Computed values

Within RPBE, Mo-for-Ni substitution at the (011) twin boundary of MnP-structure NiSi (areal solute density 1.51 atoms/nm²) (remark: not checked against measurements) is found to have a segregation energy from the same sort of site in bulk NiSi (negative if bound) (most stable site) of -0.16 eV.